DFT results

Formula	Space group	Theory	Result
Al₅P₄As	#119	DFT (r2SCAN)	formation energy -0.72 eV per atom
BaSrW₂O₈	#82	r2SCAN+rVV10	cell volume per atom 15.5 Å³ per atom